Simulation summary

bare c-TaN(100) (distorted), reaction [C5H4N]* + MoCl5 → Cl* + [C5H4N]MoCl4* at a full inhibitor layer of pyridine (bound by pyridine → C5H4N* + ½ H2; 5.2 per nm²), 1.54 nm² cell, gas at 10 Pa | transition-state theory on optB88-vdW//r2SCAN+rVV10 (remark: not checked against measurements; a structure isn't fully relaxed; each molecule is taken to wait as the bound ion; from a constrained structure, not a true saddle; the adsorbed precursor is ionized, so this holds only at about one per cell; the ideal slab's distortion is peculiar to this cell; the reference layer relaxed to a lower form; with estimated vibrations) | log10 of the surface reaction rate constant relative to the adsorbed state, k in s⁻¹, T = 400 °C -28.5
wurtzite CoO(0001) with 5.7 bridging OH per nm² (a model of cobalt's native oxide), reaction [C4H9O3P]* + MoCl5 → Cl* + [C4H9O3P]MoCl4* at a full inhibitor layer of butylphosphonic acid (bound by BuPO3H2 → PC4H10O3* + H*; 2.8 per nm²), less one molecule per cell,, 1.40 nm² cell | HSE06-D3(BJ)//r2SCAN+rVV10 (remark: not checked against measurements; a lower path may exist; from a constrained structure, not a true saddle; its electronic state is in doubt; the reference layer relaxed to a lower form; the top may be a constrained point on the way into the layer) | saddle-point energy relative to the isolated reactants -0.20 eV
clean Pt(111), bis(2,4-dimethylpentadienyl)ruthenium adsorbed, 1.07 nm² cell | rev-vdW-DF2//r2SCAN+rVV10 (remark: this method missed its lab check on desorption; its electronic state is in doubt; the adsorbed molecule has a nearly broken bond) | molecular adsorption energy (negative if bound) -2.30 eV
NH2- and H-passivated Si(100)-(2×1) with one of each on every dimer and the NH2 groups lined up on a single side of the row, MoO2Cl2 adsorbed, 1.18 nm² cell, gas at 10 Pa | transition-state theory on r2SCAN+rVV10 (remark: not checked against measurements) | common logarithm of the fraction of sites occupied by the intact molecule at equilibrium at 250 °C, disregarding reactions -4.1